According to PBEsol, Ti4Cr4C3N [I4mm] has a polycrystalline longitudinal elastic wave velocity vl of 8.887 km/s, a vt (polycrystal) of 5.147 km/s and an elastic-constant Debye temperature TD of 777.3 K.
According to MACE-MPA-0 (machine-learned potential), YPdAg4 [#216] has a polycrystalline longitudinal elastic wave velocity vl of 3.605 km/s, a vt (polycrystal) of 1.389 km/s and an elastic-constant Debye temperature TD of 174.2 K.
According to PBEsol, Ba4AlGaTe8 [#6] has a polycrystalline longitudinal elastic wave velocity vl of 2.914 km/s, a vt (polycrystal) of 1.604 km/s and an elastic-constant Debye temperature TD of 162.4 K.
According to PBEsol, Cu4Ni2Sn3Sb3 [#155] has a polycrystalline longitudinal elastic wave velocity vl of 4.335 km/s, a vt (polycrystal) of 2.194 km/s and an elastic-constant Debye temperature TD of 280.1 K.
According to MACE-MPA-0 (machine-learned potential), WMnCrAl [#216] has a polycrystalline longitudinal elastic wave velocity vl of 5.777 km/s, a vt (polycrystal) of 3.057 km/s and an elastic-constant Debye temperature TD of 430.3 K.
According to PBEsol, CsK2Na2H5 [#12] has a polycrystalline longitudinal elastic wave velocity vl of 3.273 km/s, a vt (polycrystal) of 1.928 km/s and an elastic-constant Debye temperature TD of 230.1 K.
At the PET-OMAD-S (machine-learned potential) level, RbBaHgAs [#216] shows a polycrystalline longitudinal elastic wave velocity vl of 2.739 km/s, a vt (polycrystal) of 1.571 km/s and an elastic-constant Debye temperature TD of 163.1 K.
According to PBEsol, Cu4Si2S4TeSe [#8] has a polycrystalline longitudinal elastic wave velocity vl of 5.220 km/s, a vt (polycrystal) of 2.717 km/s and an elastic-constant Debye temperature TD of 340.0 K.
At the PET-MAD-S 1.6 (machine-learned potential) level, InGa2B2As5 [#44] shows a polycrystalline longitudinal elastic wave velocity vl of 5.297 km/s, a vt (polycrystal) of 3.146 km/s and an elastic-constant Debye temperature TD of 384.8 K.
At the PBEsol level, TiMoSi [#46] shows a polycrystalline longitudinal elastic wave velocity vl of 7.322 km/s, a vt (polycrystal) of 4.141 km/s and an elastic-constant Debye temperature TD of 561.7 K.
At the SevenNet-l3i5 (machine-learned potential) level, CaMgAl2 [Fm-3m] shows a polycrystalline longitudinal elastic wave velocity vl of 5.567 km/s, a vt (polycrystal) of 2.885 km/s and an elastic-constant Debye temperature TD of 345.5 K.
According to PBEsol, TaNb2Co6Cu3 [#71] has a polycrystalline longitudinal elastic wave velocity vl of 5.480 km/s, a vt (polycrystal) of 2.372 km/s and an elastic-constant Debye temperature TD of 348.2 K.